Formula & Symmetry & Case & Theory & Electron affinity [eV] \\
\hline
MnInF3 & P-1 & (001) surface, ending in In over F, from the bulk band edges & HSE & 2.60 \\